Q: What does DFT-r2SCAN give for a Mo_Si center (site 5 of 5) in 15R-silicon carbide (2.86% Mo) (remark: doubtful)?
A: The largest local magnetic moment (spin contribution) is 1.111 μ_B.

Task: estimate the DFT-HSE06 result for a neutral Se vacancy (site 6 of 6) in a sheet of Hf3ZrS2Se6 (36-atom cell, from the pure elements) (remark: doubtful: it includes the strain energy of another functional's geometry).
Answer: formation energy 3.60 eV

Task: estimate the MS-B86bl result for Rb₄PtAs₂(112̄0) surface [R3̄m, #166] (8.7 Å film).
Answer: electron work function 2.06 eV

Q: What does DFT-PBEsol give for Nb₁₂TaMo₃ [Amm2, #38]?
A: The cell volume per atom is 17.0 Å³ per atom.

Q: What does MS-PBEl give for a Mo_Cu center in Cu₃AsS₄ [P4̄3m, #215] (1 in 12)?
A: The D(E) averaged from about 0.4 eV below to about 0.4 eV above EF is 0.349 states/eV per atom.

Task: estimate the DFT-r2SCAN result for a Zn_Au center (site 2 of 5) in PtAu₁₅ [P6̄m2, #187] (2.22% Zn).
Answer: unit-cell parameter a 5.760 Å, unit cell dimension c 9.660 Å, average distance from the impurity site to the 12 nearest atoms 2.865 Å and relative change in volume per atom -0.453 %

Q: What does DFT-r2SCAN give for Ta₂Nb₃VGe₄ [Amm2, #38]?
A: The cell volume per atom is 16.2 Å³ per atom.

Task: estimate the DFT-r2SCAN result for the (010) surface of Sc3GaAlN5 [Imm2] (6.6 Å film).
Answer: γ_surf 1.18 J/m^2

Task: estimate the DFT-PBEsol result for the (110) surface of CoPt2Pd2 [I4/mmm] (3.8 Å film).
Answer: electron work function 5.38 eV

Task: estimate the rev-vdW-DF2 result for Sc₄Zn(101) surface [I4/mmm, #139] (12.7 Å film).
Answer: electron work function 3.21 eV

Task: estimate the DFT-r2SCAN result for BiSb₃Te₆(100) surface [Imm2, #44] (4.3 Å film).
Answer: average nearest-neighbor distance ⟨dNN⟩ 2.799 Å, height difference between the highest and lowest nuclei in the film 4.465 Å and closest atom–atom distance 2.715 Å

Q: What does DFT-HSE06 give for an Au_Hg center in Hg₃AsS₄Br [P6₃mc, #186] (1 in 12) (remark: doubtful: it includes the strain energy of another functional's geometry)?
A: The energy of substitution is 1.67 eV.

Q: What does MGGAC give for a Mo_Ge center in dinickel germanide [P6₃/mmc, #194] (16.7% Mo)?
A: The D(E) averaged from about 0.4 eV below to about 0.4 eV above EF is 0.600 states/eV per atom.

Q: What does HISS give for a Se_P center in BaPdCu₅P₂ [P4/mmm, #123] (1 in 8)?
A: The D(E) averaged from about 0.4 eV below to about 0.4 eV above EF is 0.146 states/eV per atom.

Q: What does MACE-MPA-0 (machine-learned potential) give for SrNiGe₂ [R3̄m, #166]?
A: The cell volume per atom is 20.7 Å³ per atom.

Q: What does v2-sregTM give for La₂Rh₃Zn(101̄0) surface [P6₃/mmc, #194] (4.8 Å film)?
A: The electron work function is 2.77 eV.

Q: What does DFT-PBEsol give for potassium cyanamide(100) surface [C2/m, #12] (10.9 Å film)?
A: The γ_surf is 0.50 J/m^2.

Task: estimate the DFT-r2SCAN result for Pt₄Au₈GaSn₁₁ [C2, #5].
Answer: unit-cell parameter a 12.66 Å, unit-cell edge length b 7.289 Å and unit cell dimension c 11.98 Å

Q: What does mTASK give for MgCdSSe(010) surface [Pmc2₁, #26] (21.5 Å film)?
A: The E_vac − E_VBM is 6.39 eV.

Task: estimate the DFT-r2SCAN result for a Pt_Ga center in MnGaGe [P4/nmm, #129] (1 in 8).
Answer: D(E) averaged from about 0.4 eV below to about 0.4 eV above EF 0.445 states/eV per atom, degree of spin polarisation around EF 7.11 %, net spin magnetic moment per cell 19.41 μ_B and largest local magnetic moment (spin contribution) 2.714 μ_B

Q: What does DFT-PBEsol give for Cd substituting for Mg (next to 12 Mg) in Mg14YMn [P-6m2] (1 in 42)?
A: The D(E) averaged from about 0.4 eV below to about 0.4 eV above EF is 0.566 states/eV per atom, the degree of spin polarisation around EF is -17.96 %, the net spin magnetic moment per cell is 12.78 μ_B and the largest local magnetic moment (spin contribution) is 3.995 μ_B.

Q: What does GAM give for Cs₂MoBr₆ [Fm3̄m, #225]?
A: The D(E) averaged from about 0.4 eV below to about 0.4 eV above EF is 0.433 states/eV per atom, the degree of spin polarisation around EF is 99.04 % and the largest local magnetic moment (spin contribution) is 1.876 μ_B.

Q: What does WC give for a neutral Au-on-Zr antisite in ZrRuAu2 [P4/mmm] (32-atom cell, from the pure elements) (remark: doubtful: it includes the strain energy of another functional's geometry)?
A: The formation energy is 3.18 eV.

Q: What does PET-OMat-S (machine-learned potential) give for Ca4Ir4RuAu3 [P2/m]?
A: The cell volume per atom is 19.2 Å³ per atom.

Task: estimate the r2SCAN+rVV10 result for a Ni_In center (site 2 of 2) in rhombohedral indium monoselenide (1 in 14) (remark: doubtful: the moment doesn't fit the electron count, so bands are partly filled on this k-mesh).
Answer: theoretical energy gap between occupied and unoccupied states 0.000 eV

Q: What does MACE-MPA-0 (machine-learned potential) give for Zn substituting for Pd in Nb2Pd4InGa [Pmmm] (1 in 16)?
A: The energy of substitution is 0.78 eV.

Q: What does rev-vdW-DF2 give for As substituting for C in YAlCO [P63mc] (1 in 8) (remark: doubtful: it includes the strain energy of another functional's geometry)?
A: The energy of substitution is 0.47 eV.

Task: estimate the optB88-vdW result for La₃Pt₄Ga₄ [Immm, #71].
Answer: D(E) averaged from about 0.4 eV below to about 0.4 eV above EF 0.670 states/eV per atom

Task: estimate the r2SCAN+rVV10+SOC result for Ta₂PtPd₄(100) surface [C2/m, #12] (8.9 Å film) (remark: doubtful: it includes the strain energy of another functional's geometry).
Answer: γ_surf 2.60 J/m^2

Task: estimate the DFT-r2SCAN result for Ti₂VMoC₄ [R3m, #160].
Answer: E_form -0.67 eV/atom

Q: What does DFT-HSE06 give for arsenic triselenide [C2/m, #12]?
A: The theoretical max. energy gap near EF is 1.078 eV and the theoretical energy gap between occupied and unoccupied states is 1.078 eV.
Experiment gives As2Se3 (amorphous) an optical gap of 1.76 eV (298 K, Tauc gap).

Task: estimate the HISS result for ZnCdSb₂Te₄Cl₂ [C2/m, #12].
Answer: theoretical band gap 1.62 eV